{"formula": "(101) surface of α-cristobalite SiO₂ with 4.9 Q³ silanols/nm²", "case": "band of the bend of CH bonded to two C and Ir (the 4th highest in wavenumber of 5 such; 2 modes per cell) at the reacting site after the step O-H* + Ir(MeCp)(chd) → O-Ir(chd)* + MeCpH (chd = 1,3-cyclohexadiene), in-plane cell area of 1.6 nm²", "xc": "r²SCAN+rVV10", "remark": "such values missed their lab check in r2SCAN+rVV10; the product may have lower forms", "harmonic band position averaged over modes with intensities as weights [1/cm]": 895, "harmonic wavenumber ν̃ of the deuterated analogue (D instead of H) [1/cm]": 697}